1. Mo3ReS8 [Pmm2], -3% biaxial strain in the (010) plane: PBE+D3(BJ) V/N 16.3 Å^3/atom
2. ordered PbZr<sub>0.5</sub>Ti<sub>0.5</sub>O<sub>3</sub> [No. 99]: TPSS theoretical bandgap energy 1.75 eV
3. VNi<sub>3</sub>N [No. 221]: DFT-PBEsol net spin moment 0.52 μB per atom
4. CoNi4Si10 [C2/m], -1% biaxial strain in the (001) plane: MACE-MPA-0 (machine-learned potential) V/N 13.2 Å^3/atom
5. SnS<sub>2</sub>, sheet: DFT-PBEsol electron affinity (EA) 4.54 eV
6. LaFe3Si2 [P6/mmm], -1.2% biaxial strain in the (0001) plane: DFT-PBE (remark: doubtful) energy relative to the unstrained structure 2.932 meV/atom
7. ordered Ge<sub>0.25</sub>Si<sub>0.75</sub> [No. 11]: DFT-PBE V/N 21.3 Å^3/atom
8. B2 MnPd [No. 221], (001)-plane biaxial strain: +1.5%: WC theoretical bandgap energy 0.00 eV [measured: unstrained MnPd (P4/mmm): band gap = 0 eV (metallic, no gap)]
9. WCo3PtNi3 [P-4m2], +1% uniaxial strain along [110]: DFT-r2SCAN lattice parameter a 3.670 Å, unit cell dimension c 7.078 Å, ρ 12.75 g/cc, mean nearest-neighbour distance 2.536 Å, shortest W–neighbor distance in the first coordination shell 2.523 Å, maximum first-shell W–neighbour separation r<sub>max</sub> 2.607 Å
10. NbAl [No. 65]: PET-OMAD-S (machine-learned potential) lowest optical phonon frequency at Γ (imaginary shown as negative) 200.5 cm⁻¹
11. Ga3AlAs4 [P-4m2], -1% biaxial strain in the (001) plane: r2SCAN+D3(BJ) V/N 22.2 Å^3/atom
12. ordered Sn<sub>0.25</sub>Si<sub>0.25</sub>Ge<sub>0.5</sub> [No. 156], (0001)-plane biaxial strain: +1%: GFN1-xTB (tight binding) V/N 25.9 Å^3/atom